| compound | case | functional | result |
|---|---|---|---|
| gaseous Nb(NtBu)H2 | name: (tert-butylimido)dihydridoniobium | ωB97M-V without VV10//ωB97X-D3(BJ) | permanent dipole moment 2.29 D |
| gaseous FeMe2 | name: dimethyliron | ωB97M-V without VV10//ωB97X-D3(BJ) | permanent dipole moment 0.30 D |
| isolated He⁰–Be⁰ atom pair | sign convention: + for a positive Be end, state: lowest found | scalar-relativistic r2SCAN | dipole moment at R = 0.05 Å 0.01 D; dipole moment at R = 0.07 Å 0.03 D; dipole moment at R = 0.1 Å 0.13 D; dipole moment at R = 0.125 Å 0.38 D; dipole moment at R = 0.15 Å -0.49 D; dipole moment at R = 0.2 Å -0.85 D |
| gaseous SiBr4 | - | ωB97X-D3(BJ) | total dipole moment 0.01 D |